First-principles data

When the (001) facet of double perovskite Ca2InO6Os (terminated by O over 2 Ca, from the bulk band edges) is calculated with HSE06, the electron affinity is 1.96 eV.
We ran r2SCAN on the (1110) surface of Zn4BeS5 (space group I-4m2) (ending in Zn4BeS5 over Zn4BeS5, from the bulk band edges) and found that its electron affinity is 3.20 eV.
When the (101) facet of F6K2NaNi (space group #139) (terminated by half a layer of Na over K, from the bulk band edges) is calculated with r²SCAN+U, the electron affinity is 4.39 eV.
We ran HSE06 on the (0001) surface of Ni(OH)2 (space group P-3m1) (ending in H over O, from the bulk band edges) and found that its electron affinity is -0.70 eV.
We ran HSE06 on the (10-11) facet of O6TeTl6 (space group #148) (terminated by Tl over TlO, from the bulk band edges) and found that its electron affinity is 2.60 eV.
When the (010) surface of HgZnS2 (space group Cm) (ending in HgZnS2 over HgZnS2, from the bulk band edges) is calculated with r2SCAN, the electron affinity is 5.02 eV.
When the (110) facet of podlesnoite (BaC2Ca2F2O6) (terminated by O over C, from the bulk band edges) is calculated with r2SCAN, the electron affinity is 0.62 eV.
We ran HSE06 on the (01-12) surface of CrBO3 (space group R-3c) (ending in half a plane of BO over O, from the bulk band edges) and found that its electron affinity is 4.57 eV.
When the (100) facet of HMnO7P2 (space group #14) (terminated by Mn over half a layer of O, half a layer of O and PO, from the bulk band edges) is calculated with HSE06, the electron affinity is 4.96 eV.
We ran r2SCAN on the (11-1) surface of Cu2ScO4 (space group C2/c) (ending in O over ScO, from the bulk band edges) and found that its electron affinity is 5.06 eV.
We ran r²SCAN+U on the (100) facet of CsF4Ti (space group #129) (terminated by F over TiF, from the bulk band edges) and found that its electron affinity is 2.91 eV.
We ran HSE06 on the (10-10) facet of BaF6Si (space group #166) (terminated by F (out of 3 F) over 2 F (out of 3 F) and BaSi, from the bulk band edges) and found that its electron affinity is 0.35 eV.